Computed values

[HSE] AlGa7As8 (F-43m), point defect Ag_Ga, an ordered alloy, on the 24g site with 4 As neighbours at a mean 2.46 Å (remark: this charge state isn't settled): nearest-neighbor Ag-As distance (charge state +1) = 2.50 Å, Ag off-site displacement, q = +1 = 0.01 Å